Simulation summary

With DFT-PBEsol, we obtain for tetragonal potassium bifluoride (+1.5% uniaxial strain parallel to [110]) an average lateral strain of -0.323 %. Calculations on GaAlO3 (space group #148) (-1.2% uniaxial strain parallel to [0001]) with DFT-PBE yield an average lateral strain of 0.247 %.